DFT results

Q: What does r²SCAN + SOC give for monoclinic LaAg(CO₃)₂ (C2/c)?
A: The valence spin splitting is 0.00 meV, the valence spin splitting coefficient α is 0.00 eV Å, the conduction spin splitting is 0.00 meV and the conduction spin splitting coefficient α is 0.00 eV Å.